{"compound": "the third transition state in the aqueous cleavage of the V-O bond of VO(OH)2-OVO(OH)2 (a cluster model of V2O5) by H2O2 (keeping its O-O bond)", "system": "3 further explicit waters, etchant at 1 mol/L, a path on which the metal first binds the new group; at this point: H transfer", "method": "B3LYP-D4/C-PCM", "interatomic distance r(V-O) for the bond to the departing group [Å]": 1.807, "modulus of the imaginary frequency ωi [cm^-1]": 99}